First-principles data

| crystal | space group | case | functional | result |
|---|---|---|---|---|
| Nd2MgN2Se (10-10) surface | P6_3/mmc | - | r2SCAN | surface energy 0.8 J m⁻² |
| AcAuTl | F-43m | (110) surface | r2SCAN | work function Φ 3.0 eV |